Simulation summary

Task: estimate the DD-r2SCAN + one-dimensional multiphonon theory with HSE06 coupling result for a N-for-O substitution in monoclinic hafnia (on O bonded to 4 Hf at 2.20 Å on average, magnetization 1 μB per cell at charge 0 and 0 μB per cell at charge -1, not the lowest-energy form at charge 0) (remark: one charge is never the lowest (negative U); the host also self-traps holes; other routes probably dominate; depends on where the coupling is taken; such values missed their lab check badly, and real capture can be far faster).
Answer: direct multiphonon capture cross-section at 300 K (hole capture at charge -1) 6.4e-17 cm²

Task: estimate the ωB97M-V//ωB97X-D3(BJ) result for the gas-phase dissociative electron attachment e⁻ + OPh → Ph + O⁻ (parent molecule: phenoxyl radical) (remark: not checked against measurements).
Answer: thermochemical threshold energy at 0 K 4.03 eV

Q: What does rev-vdW-DF2//r2SCAN+rVV10 give for the reaction O-H* + HfCl4 → O-HfCl3* + HCl at a full inhibitor layer of butanethiol (bound by BuSH + OH* → C4H9S* + H2O; 2.7 per nm²) on amorphous TiO₂ with 4.1 OH per 100 Å² of surface (1.46 nm² supercell) (remark: not checked against measurements; one patch of a glass that a learned potential made)?
A: The reaction energy (from the separated reactants to the adsorbed products) is -0.86 eV and the reaction energy (from the separated reactants to the separated products) is -0.38 eV.

Task: estimate the HSE06 (partly with r2SCAN force constants) + T-matrix and Boltzmann transport result for interstitial vanadium in diamond cubic silicon (No. 227) (charge state +2, 3 unpaired electrons, free-carrier scattering neglected, defect concentration 1 × 10²⁰ cm⁻³) (remark: the same calculation in r2SCAN missed its lab check on dopants that give free carriers; leaves out scattering by the defect's spin or reorientation).
Answer: lattice thermal conductivity at 300 K (with only the defect's force-constant change, as if it had no mass) 125 W/(m K)

Q: What does PBE0-D3(BJ)//ωB97X-D3(BJ) give for ion-pair production in the gas phase (e + B(SiH₃)Cl₂ → BCl₂⁺ + SiH₃⁻ + e) (remark: not checked against measurements)?
A: The thermochemical threshold energy at 0 K is 9.67 eV.

Q: What does r2SCAN on HSE06 geometries give for a Mg-for-Ga substitution in beta-gallium(III) oxide (charge +1, spin 1, on the Ga site with 6 O at a mean 2.00 Å, about C1 symmetry, nucleus: Ga with 4 O at 1.82 to 1.90 Å, 4.3 Å from the atom with the most spin, mean of 2 alike) (remark: the sign means little, as η is near 1)?
A: The quadrupole coupling eQVzz/h of ⁶⁹Ga is 24.8 MHz.

Task: estimate the rev-vdW-DF2 result for the elementary step SiF₂* + * → SiF* + F* on tetragonal WSi₂(112) with Si termination (remark: this method missed its lab check; the surface itself rearranges).
Answer: activation barrier from the adsorbed reactant 0.70 eV and energy of the transition state relative to the gas-phase reactant -1.15 eV

Task: estimate the PBEsol on rescaled r2SCAN geometries result for the interstitial-substitutional B-P pair (P on the Cu site) in copper (No. 225) (cell with 108 lattice sites, defect–defect distance 4.03 Å, 1 bridging host atom, B 6-fold coordinated to Cu) (remark: not checked against measurements; the lone B has another site of nearly the same energy).
Answer: binding energy (positive if they attract) 0.018 eV